DFT results

DFT (r2SCAN) gives a Ni2MgCa2(100) slab (space group Immm) (film 6.2 angstroms in thickness) a mean distance to the closest neighbouring atom of 2.607 Å, a height difference between the highest and lowest nuclei in the film of 4.369 Å and a minimum nearest-neighbour distance of 2.244 Å. DFT (r2SCAN) predicts that Zn at the Fe position in Heusler Co2FeGe (1/8 substitution) has an energy of substitution of 0.45 eV. DFT (r2SCAN) predicts that a VTaNa2Se4(11-20) slab (space group P-6m2) (film 6.9 angstroms in thickness) has a WF of 3.73 eV. HSE06+D3(BJ) predicts that a neutral Sn self-interstitial in Sn3Ge2Se10 (space group P-1) (periodic cell with 30 atoms) has a calculated E_gap (HOMO-LUMO) of 0.000 eV. DFT (PBEsol) predicts that a neutral vacant Ba site (site 2 of 2) in PbTi2Ba3O9 (space group Amm2) (periodic cell with 30 atoms) has a total spin moment per cell of 1.942 μB and a max. atomic spin moment ms of 0.262 μB. DFT (r2SCAN) gives a GaZnIr2(110) slab (space group P4/mmm) (film 10.6 angstroms in thickness) a surface energy per unit area of 1.98 J m⁻². PET-OMat-S (machine-learned potential) gives PtPd3Te8 (space group P-3m1) a single-crystal elastic constant C44 of 24.51 GPa, a Voigt-Reuss-Hill Poisson ratio ν_VRH of 0.292, a polycrystalline longitudinal sound velocity of 3.272 km s⁻¹, a speed of sound (shear waves, polycrystal) of 1.773 km s⁻¹ and a Debye temperature ΘD from the average sound velocity of 200.0 K. hybrid DFT (HSE06) gives an IrCs2ClBr5(100) slab (space group I4mm) (film 11.0 angstroms in thickness) a max. atomic spin moment ms of 0.676 μB. r²SCAN+rVV10 predicts that an atomically thin sheet of HgPb2O2Cl2 (space group C2/m) (N = 2 layers) has a calculated lowest direct bandgap of 2.906 eV. SevenNet-0 (machine-learned potential) gives a neutral vacant Cu site (3-fold site) in Cu4Sr3As4 (space group P-3m1) (33-atom supercell, referenced to the pure elements) an E_form of 0.42 eV. DFT (PBEsol) predicts that a neutral vacant Al site in AlCa2O4 (space group I4/mmm) (35-atom supercell, referenced to the pure elements) has an E_form of 12.97 eV. DFT (PBEsol) predicts that Cr2CaB6 (space group Immm) has a Debye temperature ΘD from the average sound velocity of 988.2 K. vdW-DF3-opt1 predicts that fluorite-type Sn2Pt has a mean density of states in a window of roughly ±0.4 eV centred on EF of 0.377 states/eV per atom. DFT (r2SCAN) gives the (010) surface of Pd5Al6 (space group C2/m) (12.6 Å film) a mean distance to the closest neighbouring atom of 2.549 Å, a height difference between the highest and lowest nuclei in the film of 10.51 Å and a minimum nearest-neighbour distance of 2.519 Å. mTASK gives Ge at the Bi position in BiAuK2 (space group Cmcm) (1/8 substitution) a calculated largest energy gap near the Fermi level of 1.276 eV and a calculated E_gap (HOMO-LUMO) of 1.276 eV. hybrid DFT (HSE06) gives a neutral Ru-on-Ge antisite in YRu2GeC (space group Cmcm) (30-atom cell) a mean density of states in a window of roughly ±0.4 eV centred on EF of 0.360 states/eV per atom. SCAN+rVV10 gives a Pd4BaGe4(001) slab (space group I4/m) (film 7.2 angstroms in thickness) a calculated band gap of 0.00 eV. DFT (PBEsol) predicts that K at the Ba position in OsBaF6 (space group R-3m) (1/4 substitution) has a total spin moment per cell of 9 μB and a max. atomic spin moment ms of 1.259 μB. hybrid DFT (HSE06) predicts that the (100) surface of CdHg4Se3Te2 (space group Imm2) (4.5 Å film) has a calculated lowest direct bandgap of 1.837 eV. DFT (PBEsol) gives a neutral vacant Ta site in NbTa2Hf3C6 (space group P-1) (24-atom supercell, referenced to the pure elements) an E_form of 7.13 eV. hybrid DFT (HSE06) predicts that a neutral vacant Ge site (site 2 of 3) in Sn3Si4Ge7 (space group R3) (periodic cell with 28 atoms) (remark: doubtful: a label or description may not fit the structure that was computed) has a calculated E_gap (HOMO-LUMO) of 0.000 eV, a total spin moment per cell of 0.500 μB and a max. atomic spin moment ms of 0.162 μB. DFT (LDA) predicts that ZnSc2Mg (space group P4/mmm) has a mean density of states in a window of roughly ±0.4 eV centred on EF of 0.973 states/eV per atom. DFT (r2SCAN) gives Cs4Te3Se3 (space group P1) a theoretical density of 4.529 g/cc, a mean distance to the closest neighbouring atom of 3.039 Å, a lattice parameter a of 7.247 Å, a b of 7.251 Å, a cell parameter along the c axis of 8.542 Å and a mean nearest-neighbor distance dNN(Te) of 2.638 Å. MGGAC predicts that Cu substituting for Al in NiAl2O4 (space group I41/amd) (1 in 8) has a mean density of states in a window of roughly ±0.4 eV centred on EF of 0.100 states/eV per atom, a spin polarization near EF of -99.21 %, a total spin moment per cell of 10 μB and a max. atomic spin moment ms of 1.806 μB.